According to DFT-r2SCAN, CdGaSbTe [R3m, no. 160] (on the lattice of HgGaSbTe) has an avg. NN distance r_NN of 2.709 Å and an average nearest-neighbor distance at the 4-coordinate Cd site of 2.813 Å.
At the MS-B86bl level, Heusler MnIr₂Ga shows a near-Fermi-level density of states (DOS, window half-width ≈ 0.2 eV) of 0.606 states/eV per atom, a Fermi velocity averaged over the Fermi surface of 3.039 10⁵ m/s, a near-E_F spin polarization of 92.41 % and a maximum atom-resolved spin moment of 3.560 Bohr magnetons.
According to HSE06+BSE, BaHfV₂O₈ [P-3m1, no. 164] has a binding energy of the lowest zero-momentum exciton of 1.630 eV, an optical gap (lowest bright exciton) of 3.201 eV and a n(589 nm) with excitonic effects of 1.981.
At the DFT-r2SCAN level, CaRhCoP₂ [I-4m2, no. 119] (+4.5% shear strain between [110] and [001]) shows a wavenumber of the lowest-lying optical phonon at the Brillouin zone centre (negative if imaginary) of 145.4 1/cm.
According to DFT-PBEsol, Sr₂Y₂NaAgSe₆ [Amm2, no. 38] has a ΔE_f of -1.59 eV atom⁻¹.
At the DFT-HSE06 level, B3AlP2Sb2 [P3m1] shows a wavenumber of the lowest-lying optical phonon at the Brillouin zone centre (negative if imaginary) of 50.85 1/cm.
At the AM05 level, LiYPdSi [F-43m] shows a ΔE_f of -0.73 eV atom⁻¹.
At the TPSS level, CGe₂Pb₄Si [I-42m, no. 121] (remark: doubtful: it includes the strain energy of another functional's geometry) shows a ΔE_f of 0.72 eV atom⁻¹.
According to DFT-PBEsol, SiGe [P21] has a cell volume per atom of 19.0 Å³/atom.
At the DFT-HSE06 level, KTlSi [P-6m2, no. 187] (remark: doubtful: it includes the strain energy of another functional's geometry) shows a ΔE_f of 0.12 eV atom⁻¹.
According to AM05, Nb₂Ru [P4/mmm, no. 123] has a near-Fermi-level density of states (DOS, window half-width ≈ 0.2 eV) of 0.891 states/eV per atom.
According to PET-OMat-S (machine-learned potential), Hf₃Sn [Pm-3n, no. 223] (on the lattice of Nb3Sn) has a wavenumber of the lowest-lying optical phonon at the Brillouin zone centre (negative if imaginary) of 94.59 1/cm.
According to SevenNet-0 (machine-learned potential), TaZnAl2 [I-4m2] has a bulk modulus B_0 of 136 GPa.
At the DFT-r2SCAN level, Nb₂CuCS₂ [P3m1, no. 156] shows an a-axis length of 3.361 Å, a c-axis lattice parameter of 9.004 Å, a ρ_calc of 6.135 g/cm^3, an avg. NN distance r_NN of 2.229 Å, a shortest Cu–X distance (X in the first shell) of 2.182 Å and a first-shell Cu bond distance (max.) of 2.306 Å.
At the PET-OMat-S (machine-learned potential) level, Cs₂Na₂SeTe [P4mm, no. 99] shows a cell volume per atom of 38.2 Å³/atom.
At the DFT-r2SCAN level, YTi₂Ge₂ [I4/mmm, no. 139] shows a ρ(300 K) of 28.4 μΩ-cm.
According to HISS, Ca₂Mg₃Pd₂ [C2/m, no. 12] (+2% biaxial strain in the (001) plane) has a theoretical E_g of 0.00 eV.
According to SCAN+rVV10, ZnSb₂Te [R3m, no. 160] (remark: doubtful: the gap is so narrow that the bands may be crossed or inverted) has a theoretical E_g of 0.04 eV.
At the DFT-PBEsol level, LaSc₂NC₂ [P-3m1, no. 164] shows a cell volume per atom of 14.0 Å³/atom.
According to mTASK, zinc-blende AlP [F-43m] (+2% uniaxial strain along [110]) has a theoretical E_g (direct) of 4.969 eV. Measurements on unstrained AlP (zincblende, F-43m) find a smallest direct gap of 3.62 eV (298 K).
According to DFT-HSE06, ordered V₅In₀.₅Ga₀.₅ [C2/m, no. 12] (+2% biaxial strain in the (100) plane, other dimensions held) has a theoretical E_g of 0.00 eV.
According to DFT-PBEsol, In₂GaAlP₃Sb [Cm, no. 8] (+2% biaxial strain in the (001) plane, other dimensions held) (remark: without LO-TO splitting) has a top zone-centre optical mode of 359 1/cm.
According to vdW-DF-C09, BaMnSO [P2₁/m, no. 11] (remark: doubtful: it includes the strain energy of another functional's geometry) has a ΔE_f of -2.04 eV atom⁻¹.
According to r2SCAN+D3(BJ), CdZn4Se2Te3 [R3m] has a reciprocal of the direction-averaged inverse hole effective mass of 0.245 m0.